Relaxed structures from a DFT study of Mg on Al's site at the Al core of the 30° Shockley partial in AlSb (F-43m)

They can include metastable forms and reference structures, such as a clean host or a free molecule. Learned potentials proposed many of the starting structures, and made any amorphous part.

The defect in the dipole's cell (Al287MgSb288, net moment 1 μB), relaxed in r2SCAN:
576
Lattice="23.3494 -21.4254 1.0394 22.1577 21.4254 -0.9375 0 0 17.4789" pbc="T T T"
Sb 13.611 10.26 -0.409
Al 16.152 11.147 -0.27
Al 31.293 11.136 -0.325
Sb 18.73 6.686 -0.216
Sb 26.31 6.667 -0.179
Al 21.26 7.566 -0.18
Al 28.825 7.551 -0.235
Sb 21.229 10.24 -0.196
Sb 28.79 10.224 -0.241
Al 23.754 11.124 -0.188
Sb 16.176 13.828 -0.248
Al 18.715 14.708 -0.164
Al 26.273 14.688 -0.18
Al 18.801 4.014 -0.142
Al 26.386 3.994 -0.118
Sb 23.755 13.8 -0.15
Sb 18.788 17.387 -0.066
Sb 26.303 17.364 -0.097
Al 24 0.433 0.037
Al 16.573 0.459 0.046
Al 21.325 18.281 -0.041
Sb 14.118 -0.487 0.136
Al 29.258 -3.125 0.244
Sb 34.333 -3.943 0.34
Al 14.142 -3.169 0.3
Al 11.684 -6.87 0.503
Al 34.396 -6.611 0.492
Sb 11.713 -4.239 0.509
Sb 9.136 -7.634 0.644
Al 6.646 -3.15 0.772
Mg 36.945 -3.071 0.881
Sb 6.7 -0.457 0.933
Al 4.251 0.487 1.046
Sb 44.902 -0.462 1.17
Al 42.399 0.444 1.242
Sb 4.612 3.144 1.322
Al 7.179 4.015 1.394
Sb 37.246 -0.341 1.475
Sb 7.24 6.694 1.494
Al 37.581 4.075 1.632
Sb 37.623 6.74 1.67
Al 9.792 7.556 1.698
Al 12.344 11.198 1.747
Sb 12.441 3.076 1.824
Sb 35.069 3.27 1.82
Al 32.586 7.614 1.813
Sb 32.568 10.275 1.836
Al 14.968 4.01 1.949
Sb 14.911 6.688 1.862
Sb 30.094 6.674 1.942
Sb 17.429 10.252 1.926
Sb 10.438 -0.669 1.997
Al 30.162 3.997 2.007
Sb 22.526 6.672 2.013
Al 17.448 7.574 1.954
Al 25.048 7.556 2.006
Sb 25.013 10.229 1.993
Al 19.962 11.135 1.986
Al 27.531 11.112 1.952
Sb 19.978 13.813 2.023
Sb 27.522 13.784 1.986
Al 22.506 14.7 2.045
Sb 32.765 -0.454 2.122
Sb 20.076 3.115 2.065
Sb 27.654 3.103 2.069
Al 22.6 3.999 2.079
Sb 22.565 17.377 2.138
Al 25.087 18.282 2.115
Sb 25.3 -0.46 2.217
Al 20.237 0.447 2.241
Al 27.814 0.43 2.178
Sb 17.729 -0.449 2.291
Al 12.822 0.45 2.253
Sb 20.402 -18.297 2.406
Al 22.921 -17.39 2.363
Sb 22.993 -14.714 2.446
Al 22.988 -6.688 2.448
Sb 22.922 -4.015 2.373
Al 17.875 -3.122 2.403
Al 25.443 -3.13 2.376
Al 17.974 -13.803 2.515
Al 25.52 -13.823 2.453
Sb 17.977 -11.133 2.539
Sb 25.544 -11.147 2.483
Al 28.076 -10.261 2.527
Al 20.493 -10.247 2.487
Sb 20.468 -7.574 2.467
Sb 28.065 -7.584 2.496
Sb 15.376 -4.032 2.5
Sb 30.536 -4.011 2.48
Al 33.067 -3.098 2.489
Al 15.419 -6.707 2.552
Al 30.598 -6.689 2.569
Al 10.401 -3.284 2.62
Sb 33.168 -11.173 2.682
Al 12.934 -10.292 2.681
Sb 12.92 -7.628 2.713
Sb 35.714 -7.529 2.711
Al 35.071 0.735 2.655
Al 7.874 -6.758 2.842
Sb 7.888 -4.093 2.905
Al 38.269 -6.663 2.97
Al 8.164 0.459 3.002
Sb 38.383 -3.996 3.121
Al 40.907 -3.146 3.194
Sb 3.084 -0.46 3.239
Al 0.591 0.46 3.304
Sb 41.163 -0.468 3.42
Al 38.682 0.464 3.56
Sb 8.503 3.085 3.562
Sb 38.82 3.151 3.79
Al 11.08 3.916 3.941
Sb 11.076 6.62 3.912
Al 36.367 7.609 3.873
Al 33.868 4.178 4.021
Sb 33.83 6.818 4.007
Al 13.609 7.563 4.022
Sb 13.61 10.259 3.958
Al 31.309 11.136 4.041
Al 28.834 7.564 4.13
Sb 28.798 10.236 4.127
Al 16.152 11.14 4.101
Sb 16.174 13.823 4.127
Sb 16.255 3.116 4.175
Sb 31.427 3.101 4.18
Al 18.791 4.003 4.23
Al 26.389 3.995 4.247
Sb 18.724 6.678 4.153
Sb 26.32 6.669 4.187
Al 21.255 7.562 4.19
Sb 21.231 10.239 4.171
Al 23.757 11.126 4.181
Sb 23.768 13.804 4.217
Al 18.713 14.703 4.211
Al 26.29 14.696 4.188
Al 31.526 0.402 4.324
Sb 23.876 3.108 4.272
Sb 18.806 17.381 4.336
Sb 26.346 17.377 4.269
Al 21.331 18.282 4.347
Sb 21.535 -0.454 4.414
Sb 29.02 -0.463 4.409
Al 24.04 0.437 4.393
Al 16.407 0.452 4.443
Sb 24.168 -18.287 4.542
Al 21.657 -3.125 4.55
Al 19.163 -17.379 4.61
Al 26.704 -17.382 4.554
Sb 26.783 -14.707 4.642
Al 21.739 -13.814 4.64
Sb 24.255 -7.578 4.642
Sb 19.146 -4.018 4.584
Sb 26.715 -4.023 4.588
Al 29.239 -3.127 4.628
Sb 13.878 -0.468 4.562
Sb 19.223 -14.703 4.685
Al 29.323 -13.82 4.707
Sb 21.752 -11.138 4.67
Sb 29.36 -11.138 4.725
Al 16.719 -10.255 4.736
Al 24.276 -10.252 4.664
Sb 16.696 -7.585 4.722
Al 19.207 -6.691 4.654
Al 26.784 -6.697 4.667
Sb 34.493 -3.896 4.749
Al 14.098 -3.139 4.673
Sb 14.214 -11.16 4.835
Al 31.901 -10.244 4.841
Sb 31.918 -7.551 4.778
Al 11.625 -6.698 4.88
Al 34.455 -6.6 4.869
Sb 11.591 -4 4.892
Sb 9.13 -7.621 5.012
Al 6.712 -3.156 5.136
Sb 6.978 -0.473 5.242
Al 37.09 -3.102 5.258
Al 35.109 0.722 5.27
Al 4.449 0.457 5.377
Sb 44.833 -0.46 5.57
Sb 37.433 -0.467 5.74
Al 42.336 0.457 5.653
Sb 4.641 3.13 5.681
Al 7.198 4.007 5.743
Sb 7.251 6.689 5.85
Al 37.604 4.101 5.985
Sb 37.629 6.758 6.045
Al 9.797 7.555 6.06
Al 12.345 11.183 6.119
Sb 12.4 3.049 6.217
Sb 35.118 3.242 6.156
Sb 14.898 6.668 6.235
Al 32.579 7.627 6.219
Sb 32.565 10.285 6.22
Al 14.945 3.984 6.327
Al 30.15 4.003 6.345
Sb 30.088 6.68 6.311
Al 17.439 7.558 6.323
Sb 17.428 10.238 6.293
Al 27.531 11.107 6.323
Sb 20.082 3.115 6.43
Sb 27.645 3.106 6.44
Al 22.604 3.999 6.446
Sb 22.529 6.672 6.379
Al 25.051 7.553 6.371
Sb 25.014 10.226 6.361
Al 19.963 11.124 6.354
Sb 19.984 13.802 6.389
Sb 27.518 13.778 6.361
Al 22.512 14.696 6.41
Sb 32.951 -0.396 6.478
Sb 22.586 17.373 6.506
Al 25.105 18.287 6.474
Sb 17.759 -0.455 6.591
Sb 25.27 -0.462 6.608
Al 20.259 0.446 6.572
Al 27.772 0.433 6.579
Al 22.916 -17.384 6.739
Sb 20.395 -18.29 6.784
Sb 22.991 -14.708 6.818
Al 25.518 -13.811 6.826
Sb 20.466 -7.572 6.844
Al 22.986 -6.688 6.822
Sb 15.376 -4.038 6.84
Sb 22.917 -4.016 6.751
Sb 30.589 -3.988 6.833
Al 17.875 -3.126 6.756
Al 25.437 -3.131 6.753
Al 12.665 0.431 6.805
Al 17.981 -13.797 6.884
Sb 17.979 -11.127 6.915
Sb 25.549 -11.135 6.852
Al 20.495 -10.244 6.861
Al 28.083 -10.249 6.899
Sb 28.081 -7.57 6.864
Al 15.424 -6.712 6.907
Al 30.619 -6.67 6.938
Al 33.128 -3.049 6.864
Sb 33.169 -11.175 7.05
Al 12.934 -10.294 7.018
Sb 12.923 -7.632 7.009
Sb 35.711 -7.545 7.097
Al 7.869 -6.769 7.221
Al 10.376 -3.28 7.195
Al 38.26 -6.691 7.346
Sb 7.867 -4.108 7.311
Sb 38.312 -4.006 7.481
Sb 3.132 -0.453 7.533
Al 40.872 -3.131 7.553
Al 0.634 0.463 7.625
Al 8.004 0.488 7.558
Sb 10.371 -0.663 7.811
Sb 41.059 -0.452 7.83
Al 38.549 0.476 7.989
Sb 8.464 3.116 7.953
Sb 38.789 3.151 8.158
Al 36.359 7.621 8.246
Al 11.057 3.931 8.323
Sb 11.066 6.629 8.285
Sb 13.611 10.254 8.33
Al 33.866 4.057 8.366
Sb 33.852 6.729 8.368
Al 13.606 7.56 8.393
Al 31.293 11.136 8.416
Sb 16.276 3.115 8.541
Sb 31.391 3.131 8.54
Sb 18.733 6.68 8.519
Al 28.825 7.552 8.504
Sb 21.233 10.237 8.542
Sb 28.79 10.224 8.499
Al 16.155 11.132 8.466
Sb 16.184 13.814 8.49
Al 31.605 0.466 8.623
Sb 23.869 3.106 8.645
Al 18.802 4.009 8.595
Al 26.385 3.996 8.62
Sb 26.309 6.668 8.56
Al 21.261 7.562 8.558
Al 23.757 11.121 8.55
Sb 23.76 13.796 8.588
Al 18.723 14.699 8.575
Al 26.277 14.687 8.558
Sb 26.311 17.362 8.644
Sb 29.095 -0.452 8.745
Sb 18.799 17.378 8.677
Al 21.336 18.283 8.702
Sb 21.485 -0.451 8.795
Al 23.998 0.435 8.775
Al 16.573 0.459 8.784
Sb 24.181 -18.287 8.905
Al 26.717 -17.385 8.911
Sb 26.738 -4.015 8.949
Al 21.637 -3.123 8.919
Sb 14.119 -0.488 8.875
Al 19.148 -17.39 8.987
Sb 26.788 -14.709 9.002
Al 21.734 -13.818 9.012
Sb 21.754 -11.142 9.04
Al 24.279 -10.251 9.035
Sb 24.263 -7.576 9.01
Al 19.192 -6.687 9.026
Al 26.793 -6.69 9.034
Sb 19.125 -4.013 8.956
Al 14.141 -3.17 9.04
Al 29.271 -3.12 8.983
Sb 19.215 -14.712 9.057
Al 29.33 -13.831 9.071
Sb 29.361 -11.147 9.093
Al 16.706 -10.253 9.107
Sb 16.677 -7.581 9.096
Sb 34.46 -3.907 9.141
Sb 14.189 -11.135 9.208
Al 31.901 -10.252 9.211
Sb 31.911 -7.558 9.152
Al 11.684 -6.87 9.243
Sb 11.712 -4.239 9.249
Al 34.446 -6.612 9.251
Sb 9.136 -7.634 9.384
Al 6.652 -3.151 9.511
Al 37.022 -3.07 9.646
Sb 6.7 -0.458 9.672
Al 4.253 0.488 9.788
Sb 44.901 -0.461 9.91
Al 42.399 0.448 9.985
Sb 37.2 -0.413 10.135
Sb 4.612 3.144 10.062
Al 7.18 4.014 10.134
Sb 7.24 6.693 10.233
Al 37.578 4.075 10.375
Sb 37.62 6.738 10.41
Al 9.791 7.552 10.437
Al 12.344 11.175 10.492
Sb 12.44 3.074 10.563
Sb 35.073 3.248 10.564
Sb 14.911 6.683 10.601
Al 32.585 7.616 10.556
Sb 32.567 10.277 10.578
Sb 10.439 -0.67 10.737
Al 14.968 4.007 10.688
Al 30.158 4 10.747
Sb 30.092 6.676 10.682
Al 17.451 7.562 10.689
Al 25.048 7.555 10.746
Sb 17.436 10.236 10.657
Sb 25.013 10.229 10.734
Al 19.966 11.128 10.723
Al 27.531 11.112 10.692
Sb 27.523 13.783 10.727
Sb 20.076 3.115 10.805
Sb 27.651 3.106 10.808
Al 22.599 3.999 10.819
Sb 22.526 6.672 10.753
Sb 19.983 13.806 10.761
Al 22.51 14.696 10.782
Sb 32.741 -0.457 10.864
Al 27.807 0.433 10.917
Sb 22.575 17.373 10.875
Al 25.094 18.281 10.853
Sb 25.296 -0.459 10.954
Sb 17.729 -0.448 11.03
Al 12.822 0.449 10.992
Al 20.237 0.447 10.981
Sb 20.403 -18.297 11.146
Al 22.922 -17.389 11.104
Sb 22.917 -4.016 11.108
Al 17.874 -3.121 11.143
Al 25.436 -3.13 11.107
Sb 22.993 -14.714 11.186
Al 25.521 -13.822 11.193
Sb 25.546 -11.146 11.222
Al 20.491 -10.249 11.226
Sb 20.466 -7.576 11.205
Sb 28.069 -7.583 11.234
Al 22.986 -6.689 11.185
Sb 15.375 -4.031 11.24
Sb 30.56 -4.012 11.209
Al 17.971 -13.806 11.255
Sb 17.975 -11.136 11.279
Al 28.078 -10.26 11.266
Al 15.418 -6.707 11.293
Al 30.603 -6.688 11.313
Al 33.092 -3.085 11.266
Sb 33.166 -11.178 11.423
Al 12.933 -10.289 11.424
Al 10.402 -3.284 11.361
Al 35.056 0.707 11.377
Sb 12.92 -7.626 11.455
Sb 35.714 -7.554 11.468
Al 7.874 -6.758 11.582
Sb 7.89 -4.093 11.646
Al 38.267 -6.704 11.705
Al 8.165 0.458 11.741
Sb 38.325 -4.023 11.794
Al 40.888 -3.15 11.909
Sb 3.082 -0.461 11.979
Al 0.589 0.458 12.046
Sb 41.151 -0.478 12.151
Al 38.651 0.388 12.283
Sb 8.503 3.083 12.302
Sb 38.803 3.093 12.509
Al 36.364 7.605 12.613
Al 11.079 3.913 12.681
Sb 11.075 6.615 12.652
Sb 33.829 6.808 12.747
Sb 13.611 10.248 12.702
Al 33.868 4.166 12.758
Al 13.609 7.555 12.763
Al 16.157 11.12 12.828
Al 31.307 11.138 12.781
Sb 16.184 13.792 12.849
Sb 16.255 3.116 12.915
Sb 31.422 3.101 12.919
Sb 18.723 6.678 12.895
Sb 26.318 6.67 12.928
Al 21.254 7.562 12.931
Al 28.832 7.565 12.871
Sb 21.23 10.238 12.913
Sb 28.796 10.237 12.868
Al 23.756 11.126 12.921
Al 18.715 14.697 12.946
Al 26.289 14.696 12.928
Sb 23.874 3.108 13.012
Al 18.791 4.003 12.972
Al 26.387 3.995 12.988
Sb 23.768 13.804 12.958
Sb 18.795 17.374 13.048
Sb 26.346 17.376 13.01
Sb 29.01 -0.465 13.145
Al 24.039 0.437 13.133
Al 31.513 0.404 13.071
Al 21.322 18.277 13.07
Sb 21.534 -0.453 13.154
Al 16.407 0.452 13.183
Sb 24.167 -18.29 13.282
Al 19.145 -17.403 13.348
Al 26.703 -17.384 13.294
Sb 19.146 -4.019 13.323
Sb 26.702 -4.028 13.313
Al 21.656 -3.125 13.288
Al 29.222 -3.13 13.344
Sb 13.878 -0.468 13.302
Sb 19.213 -14.723 13.422
Sb 26.781 -14.709 13.381
Al 21.73 -13.824 13.379
Al 29.321 -13.823 13.447
Sb 21.746 -11.147 13.408
Al 24.27 -10.258 13.402
Sb 24.249 -7.584 13.379
Al 19.206 -6.691 13.393
Al 26.778 -6.702 13.402
Al 14.098 -3.138 13.414
Sb 29.357 -11.142 13.465
Al 16.718 -10.257 13.475
Sb 16.695 -7.587 13.461
Sb 31.913 -7.558 13.521
Sb 34.478 -3.907 13.511
Sb 14.213 -11.163 13.575
Al 31.899 -10.251 13.583
Al 11.625 -6.696 13.621
Al 34.45 -6.612 13.621
Sb 11.592 -3.999 13.634
Sb 9.13 -7.619 13.753
Al 6.713 -3.156 13.877
Al 37.082 -3.129 13.995
Sb 6.978 -0.473 13.982
Al 35.108 0.69 13.998
Al 4.448 0.455 14.117
Sb 44.822 -0.465 14.305
Al 42.321 0.443 14.396
Sb 4.64 3.127 14.42
Sb 37.428 -0.493 14.496
Al 7.196 4.004 14.483
Sb 7.249 6.685 14.59
Al 37.6 4.072 14.706
Sb 37.628 6.736 14.778
Al 9.796 7.551 14.799
Sb 35.114 3.214 14.888
Al 12.341 11.183 14.859
Sb 12.4 3.05 14.957
Sb 14.898 6.668 14.977
Al 32.578 7.626 14.954
Sb 17.425 10.242 15.035
Sb 32.565 10.284 14.958
Al 14.946 3.985 15.068
Al 30.148 4.003 15.086
Sb 22.528 6.673 15.121
Sb 30.087 6.68 15.051
Al 17.438 7.563 15.065
Al 25.05 7.554 15.112
Sb 25.012 10.227 15.102
Al 19.96 11.128 15.094
Al 27.53 11.108 15.063
Sb 19.98 13.805 15.131
Sb 27.516 13.779 15.102
Al 22.508 14.698 15.149
Sb 32.939 -0.416 15.209
Sb 20.082 3.116 15.172
Sb 27.644 3.104 15.179
Al 22.604 3.999 15.187
Sb 22.574 17.375 15.238
Al 25.095 18.285 15.21
Sb 17.759 -0.454 15.331
Sb 25.269 -0.463 15.348
Al 20.259 0.447 15.314
Al 27.772 0.43 15.322
Sb 20.386 -18.301 15.52
Al 22.908 -17.391 15.477
Sb 22.917 -4.018 15.488
Sb 30.528 -4.004 15.549
Al 17.877 -3.126 15.497
Al 25.437 -3.134 15.488
Al 12.665 0.431 15.545
Sb 22.985 -14.715 15.557
Al 17.976 -13.806 15.621
Al 25.511 -13.818 15.564
Sb 25.54 -11.143 15.59
Al 28.074 -10.258 15.637
Al 20.492 -10.249 15.599
Sb 20.464 -7.576 15.582
Sb 28.066 -7.581 15.601
Al 15.424 -6.712 15.647
Al 22.984 -6.691 15.56
Sb 15.378 -4.038 15.58
Al 33.05 -3.08 15.599
Sb 17.976 -11.135 15.653
Sb 12.924 -7.633 15.748
Al 30.6 -6.684 15.675
Sb 33.166 -11.181 15.79
Al 12.934 -10.295 15.757
Sb 35.712 -7.551 15.841
Al 10.375 -3.279 15.936
Al 7.868 -6.768 15.962
Al 38.274 -6.704 16.053
Sb 7.866 -4.108 16.053
Sb 38.331 -4.06 16.157
Al 40.851 -3.159 16.266
Sb 3.128 -0.454 16.271
Al 8.004 0.488 16.297
Al 0.629 0.457 16.359
Sb 10.371 -0.662 16.55
Sb 41.052 -0.47 16.572
Sb 8.464 3.116 16.693
Al 38.546 0.469 16.759
Sb 38.791 3.153 16.891
Sb 11.066 6.63 17.025
Al 36.362 7.611 16.979
Al 11.057 3.932 17.063
Al 33.864 4.055 17.095
Sb 33.852 6.727 17.101
Al 13.605 7.566 17.133
Sb 16.276 3.116 17.281
Sb 31.391 3.127 17.277
Al 31.614 0.462 17.364
Sb 23.871 3.105 17.385
Sb 21.487 -0.453 17.535
Sb 29.101 -0.455 17.484
Sb 24.176 -18.292 17.642
Al 26.711 -17.391 17.649
Al 19.147 -17.39 17.723
Sb 26.781 -14.716 17.741
Sb 24.26 -7.578 17.75
Sb 19.128 -4.014 17.696
Sb 26.728 -4.017 17.69
Al 21.642 -3.124 17.66
Sb 19.215 -14.712 17.795
Al 21.733 -13.819 17.751
Al 29.322 -13.842 17.81
Sb 29.348 -11.161 17.831
Sb 21.752 -11.143 17.779
Al 16.706 -10.256 17.845
Al 24.276 -10.254 17.775
Sb 16.678 -7.583 17.835
Al 19.193 -6.689 17.765
Al 26.788 -6.693 17.774
Sb 14.191 -11.142 17.944
Al 31.884 -10.271 17.949
Sb 31.883 -7.588 17.887
